Simulation summary

Ge3S2Se2Te2 [P3m1], lattice fixed to that of Sn3S2Se2Te2 by vdW-DF-cx → density of states within about 0.2 eV of the Fermi level 0.465 states/eV per atom
LuRu [Pm-3m] by r2SCAN+SOC → density of states within about 0.2 eV of the Fermi level 0.953 states/eV per atom, mean Fermi velocity 5.174 10⁵ m/s, Drude plasma energy (mean over directions) 7.238 eV, resistivity times mean free path, ρλ (mean over directions) 7.056 10⁻¹⁶ Ω m²
BiIn2SbTe6 [Cm] by rVV10 → density of states within about 0.2 eV of the Fermi level 0.179 states/eV per atom, shear modulus (Hill average) 11.04 GPa, Young's modulus (Hill average) 29.78 GPa, Poisson's ratio (Hill average) 0.349
Hf2RhNi [P4/mmm] by HSE06 → density of states within about 0.2 eV of the Fermi level 0.754 states/eV per atom
AgInNi2 [P4/mmm] by SCAN → density of states within about 0.2 eV of the Fermi level 0.295 states/eV per atom
AlHf4InNb4 [Cmmm] by HSE06 → density of states within about 0.2 eV of the Fermi level 0.732 states/eV per atom
Mg5Au [P4/mmm], on the lattice of Mg5Ni by SCAN → density of states within about 0.2 eV of the Fermi level 0.366 states/eV per atom
AgSeF6 [Fm-3m] by rSCAN → density of states within about 0.2 eV of the Fermi level 0.154 states/eV per atom
SiTaZr [I4/mmm] by HSE06 → density of states within about 0.2 eV of the Fermi level 0.345 states/eV per atom, shear modulus (Hill average) 76.93 GPa, Young's modulus (Hill average) 200.3 GPa, elastic constant C11 220.8 GPa, elastic constant C12 187.1 GPa, elastic constant C13 89.81 GPa
B4InSb5 [Imm2] by vdW-DF-cx → density of states within about 0.2 eV of the Fermi level 0.094 states/eV per atom
Al3B2NAs4 [R3m], on the lattice of Ga3B2NAs4 by vdW-DF-cx → density of states within about 0.2 eV of the Fermi level 0.051 states/eV per atom
Ba2BrN2 [C2/c], [100] axis strained uniaxially by -1.6% by r²SCAN → density of states within about 0.2 eV of the Fermi level 0.451 states/eV per atom, energy relative to the unstrained cell 0.902 meV/atom, uniaxial stress, positive in tension -0.727 GPa
HfN4NbW2 [P3m1] by r²SCAN → density of states within about 0.2 eV of the Fermi level 0.455 states/eV per atom
Pd5Ti3 [P4/mmm], -1.6% (110) biaxial strain by GGA-PBEsol → density of states within about 0.2 eV of the Fermi level 0.626 states/eV per atom, energy relative to the unstrained cell 8.863 meV/atom, mean in-plane stress, positive in tension -6.217 GPa
CGaV2 MAX phase, +3% (0001) biaxial strain by r2SCAN+SOC → density of states within about 0.2 eV of the Fermi level 0.590 states/eV per atom, energy relative to the unstrained cell 20.56 meV/atom, mean in-plane stress, positive in tension 8.870 GPa
CsNaCrCl6 [P312], on the lattice of CsNaMoCl6 by HSE06 (remark: doubtful: the run may have ended in a false, metastable or unconverged electronic or spin state) → density of states within about 0.2 eV of the Fermi level 0.569 states/eV per atom, spin polarisation near the Fermi level 99.67 %
As2Bi2TiZr3 [P3m1] by r2SCAN-L → density of states within about 0.2 eV of the Fermi level 0.352 states/eV per atom
N5Ta3VZr [P3m1] by r²SCAN → density of states within about 0.2 eV of the Fermi level 0.222 states/eV per atom
Cd5Cu [Pmmm] by r²SCAN → density of states within about 0.2 eV of the Fermi level 0.276 states/eV per atom, Drude plasma energy (mean over directions) 9.139 eV, resistivity times mean free path, ρλ (mean over directions) 8.942 10⁻¹⁶ Ω m²
TaCo2Ni [P4/mmm], on the lattice of TaRh2Ni by r2SCAN-L → density of states within about 0.2 eV of the Fermi level 0.404 states/eV per atom, mean Fermi velocity 2.667 10⁵ m/s, spin polarisation near the Fermi level -84.33 %, largest spin moment on one atom 0.667 μB
CGaZr2 [R3m] by BLYP → density of states within about 0.2 eV of the Fermi level 0.393 states/eV per atom, mean Fermi velocity 4.415 10⁵ m/s
Al3CdGe2La3 [P-62m] by HSE06 → density of states within about 0.2 eV of the Fermi level 0.276 states/eV per atom
MnWV4 [F-43m] by LDA+SOC → density of states within about 0.2 eV of the Fermi level 0.984 states/eV per atom, largest spin moment on one atom 2.224 μB, largest orbital moment on one atom, in size 0.038 μB
Heusler Co2GaMn, [110] axis strained uniaxially by +1.6% by LDA+SOC → density of states within about 0.2 eV of the Fermi level 0.603 states/eV per atom, largest spin moment on one atom 2.599 μB, largest orbital moment on one atom, in size 0.018 μB; vs experimental value: unstrained Co2GaMn (L21, Fm-3m): ordered moment 3 μB (for Mn)